Simulation summary

BEEF-vdW gives a Sn substitutional on Sb in orthorhombic Ag3SbTe4 (#31) (site fraction 1/4) (remark: doubtful: it includes the strain energy of another functional's geometry) a substitutional energy of -0.58 eV.
HSE06 hybrid DFT predicts that a Ga substitutional on Zn (site 1 of 2) in orthorhombic ZnTe (#59) (site fraction 1/12) (remark: doubtful: it includes the strain energy of another functional's geometry) has a substitutional energy of 1.33 eV.
DFT (PBEsol) predicts that a Zn substitutional on In (next to 2 As and 2 P) in monoclinic Ga3In3PAs5 (#6) (site fraction 1/6) has a substitutional energy of 0.42 eV.
DFT-LDA gives an In substitutional on Cd (site 5 of 6) in rhombohedral Cd6MgSe3Te4 (#160) (site fraction 1/18) (remark: doubtful: it includes the strain energy of another functional's geometry) a substitutional energy of 0.60 eV.
SevenNet-0 (machine-learned potential) predicts that a Ni substitutional on Co (13-fold site) in tetragonal Co2Ti3 (#123) (site fraction 1/16) has a substitutional energy of 0.14 eV.
PET-MAD-S 1.6 (machine-learned potential) gives a Cd substitutional on Sc in hexagonal ScTe (#194) (site fraction 1/16) a substitutional energy of 1.91 eV.
r2SCAN meta-GGA gives a Cl substitutional on Te in monoclinic CdCu2SiS2Te2 (#5) (site fraction 1/8) (remark: doubtful) a substitutional energy of 0.42 eV.
r2SCAN meta-GGA predicts that a Ge substitutional on Al in orthorhombic AlNb4C2 (#63) (site fraction 1/4) has a substitutional energy of -0.43 eV.
r2SCAN meta-GGA gives a Co substitutional on Cu in 2H-AlCuO2 (site fraction 1/8) (remark: doubtful: the run may have ended in a false, metastable or unconverged electronic or spin state) a substitutional energy of 0.84 eV.
r2SCAN meta-GGA predicts that an I substitutional on Te (next to 6 Pb) in rhombohedral SnPb3Se2Te2 (#160) (site fraction 1/8) has a substitutional energy of 0.26 eV.
DFT-LDA predicts that a Pb substitutional on Ga in cubic GaCr4W (#216) (site fraction 1/4) (remark: doubtful: it includes the strain energy of another functional's geometry) has a substitutional energy of 2.24 eV.
MACE-MPA-0 (machine-learned potential) gives a Sn substitutional on Ge (site 4 of 4) in triclinic Gd2Ge2O7 (#1) (site fraction 1/8) a substitutional energy of 1.37 eV.
r2SCAN meta-GGA predicts that an In substitutional on Pd (next to 4 Ag, 2 Nb and 6 Pd) in tetragonal Ag2Pd5Nb (#139) (site fraction 1/20) has a substitutional energy of -0.10 eV.
DFT (PBEsol) predicts that a Pb substitutional on Si (site 3 of 3) in beta′-Mg9Si5 (site fraction 1/10) has a substitutional energy of 0.29 eV.
r2SCAN meta-GGA gives a Pb substitutional on In (14-fold site) in tetragonal In2Cu2Pd2TiZr (#115) (site fraction 1/8) a substitutional energy of 0.72 eV.
PET-OMAD-S (machine-learned potential) predicts that a Zn substitutional on In in tetragonal In2Ba4O (#141) (site fraction 1/8) has a substitutional energy of 0.95 eV.
HSE06 hybrid DFT gives a Pd substitutional on Cu (site 1 of 2) in enargite-type Cu3PS4 (site fraction 1/12) (remark: doubtful: it includes the strain energy of another functional's geometry) a substitutional energy of 0.78 eV.
PET-OMat-S (machine-learned potential) gives a Lu substitutional on La in hexagonal Co2La (#191) (site fraction 1/8) a substitutional energy of -0.22 eV.
DFT (PBEsol) predicts that an As substitutional on O (site 1 of 4) in monoclinic Zn3CdO4 (#4) (site fraction 1/16) has a substitutional energy of 4.95 eV.
r2SCAN meta-GGA gives a Si substitutional on Ga in SC16 GaAs (site fraction 1/32) (remark: doubtful) a substitutional energy of 1.03 eV.
TM predicts that Sn substituting for Si (site 3 of 3) in Pd4GeSi3 (Pm) (1 in 12) (remark: doubtful: it includes the strain energy of another functional's geometry) has a substitutional energy of 0.23 eV.
DFT (PBEsol) gives a Ru substitutional on Cu in triclinic WCuO4 (site fraction 1/4) (remark: not the ground state; doubtful) a substitutional energy of -0.49 eV.
HSE06 hybrid DFT predicts that a K substitutional on Na in orthorhombic AgNa2P (#63) (site fraction 1/16) (remark: doubtful: it includes the strain energy of another functional's geometry) has a substitutional energy of 0.25 eV.
HSE06 hybrid DFT gives a Zn substitutional on Ga (site 2 of 2) in rhombohedral Al3Ga4Sb7 (#146) (site fraction 1/8) (remark: doubtful: it includes the strain energy of another functional's geometry) a substitutional energy of 0.77 eV.